DFT results

compound & system & functional & remark & in-plane 2D polarization [pC/m] & effective charge of a metal atom over its polar displacement [e] \\
\hline
single-layer GeTe with the SnS-type structure & polar input structure, geometry optimized & HSE06 on r2SCAN+rVV10 geometries & not checked against measurements & 376 & 6.3 \\